First-principles data

## Pb2HfSnO6 [Pmm2], +1.6% uniaxial strain along [100], other dimensions held
HSE06@PBE results
theoretical band gap: 3.5 eV

## AsBrCu₂ [P3m1], uniaxially strained by -1.5% along [112̄0]
GGA-PBEsol results
theoretical band gap: 0.0 eV